tetragonal CuAuPt4 (P4/mmm) | vdW-DF3-opt1 (remark: doubtful: it includes the strain energy of another functional's geometry) | formation energy 0.0 eV/atom
cubic AlAu2Zr (Fm-3m), Hf replacing Zr (HfZr), 1/8 substitution | GGA-PBEsol | substitution energy 0.2 eV
tetragonal CdLiAgSiS4 (I-4) | HSE | formation energy -0.8 eV/atom
rhombohedral RuFeK2O6 (R-3m) | PBEsol+DMFT | largest lasting moment of a d shell in the paramagnet 3.685 μB | largest instantaneous moment of a d shell 3.865 μB
cubic CuNi4Ta (F-43m), neutral Cu vacancy (VCu), relative to the pure elements, supercell of 24 atoms | r²SCAN | formation energy 1.8 eV
orthorhombic BiAlPt2Zr2 (Fdd2), Au replacing Pt (AuPt), 1/8 substitution | optB88-vdW | calculated widest gap near the Fermi level 0.886 eV | calculated gap between filled and empty levels 0.000 eV
tetragonal Sc5SiS4 (I4/m), Ga replacing Si (GaSi), 1/4 substitution | HSE | density of states within about 0.4 eV of the Fermi level 0.328 states/eV per atom
monoclinic Sn3HfS4Se4 (Cm) | HSE06+D3 | mean spacing of the layers 6.264 Å
L21 SnCuRh2 | r2SCAN+SOC | density of states within about 0.4 eV of the Fermi level 0.435 states/eV per atom
Sn2Te3 (R-3m) | r2SCAN+rVV10 | formation energy -0.2 eV/atom
tetragonal NiCo2Fe (P4mm) | MEAM (force field) | bulk modulus 194 GPa
orthorhombic Zn2PdMg5 (Fmmm), Cu replacing Pd (CuPd), 1/4 substitution | SOGGA | substitution energy 1.4 eV
CoCr3, (001) thin film, approx. thickness: 8 Å, orientation: {110} (parent cubic basis) | r²SCAN (remark: doubtful) | density of states within about 0.2 eV of the Fermi level 0.898 states/eV per atom | spin polarisation near the Fermi level 41.21 % | largest spin moment on one atom 2.776 μB
monoclinic Ni5Fe2 (1 1 0) surface (C2/c), d_slab = 8.0 Å | HSE (remark: doubtful: it includes the strain energy of another functional's geometry) | surface energy 2.0 J/m2
rhombohedral NiSr4O6 (R-3c), neutral Ni vacancy (VNi), calculated in a cell of 44 atoms | mTASK | net spin moment of the cell 4 μB | largest spin moment on one atom 0.495 μB
trigonal Al7Zn2 (P-31m) | DFT-LDA | calculated band gap 0.0 eV
tetragonal Au3Mn (1 0 0) surface (I4/mmm), d_slab = 4.0 Å | GGA-PBEsol | work function 5.0 eV
monoclinic ZrSi2 (C2/c), Na replacing Zr (NaZr), 1/10 substitution | r²SCAN | lattice constant a 3.699 Å | lattice constant b 14.94 Å | lattice constant c 3.668 Å | mean distance from the doped site to its 10 nearest neighbours 2.830 Å | change in volume per atom 0.804 %
3R-CuYO2 (10-10) surface, d_slab = 6.1 Å | r²SCAN | work function 4.5 eV
tetragonal In2Ni4Sr (1 0 1) surface (I4/mcm), d_slab = 5.5 Å | r²SCAN | calculated band gap 0.0 eV
tetragonal Ga4Pt4Ca3 (I-42m), neutral Ca vacancy (VCa) (site 2 of 2), relative to the pure elements, supercell of 33 atoms | DFT-LDA (remark: doubtful: it includes the strain energy of another functional's geometry) | formation energy 2.8 eV
CaLaAuGe (F-43m), neutral Ge interstitial, 32-atom cell | r²SCAN | density of states within about 0.4 eV of the Fermi level 0.329 states/eV per atom
monoclinic Al2Si2O7 (0 1 0) surface (P2_1/c), d_slab = 14.0 Å | GGA-PBEsol | electron affinity 3.7 eV
monoclinic SnAg2Pd3 (0 0 1) surface (P2/m), d_slab = 6.9 Å | r²SCAN | surface energy 1.0 J/m2